Compound	Symmetry	Case	Functional	Result
Al5Co4Mn	P4/m	neutral manganese-site vacancy (VMn), Mn-rich	r2SCAN	formation energy 0.99 eV
In2MgSiN4	Pmn2_1	-	an optimally tuned hybrid with spin-orbit coupling	calculated band gap 3.02 eV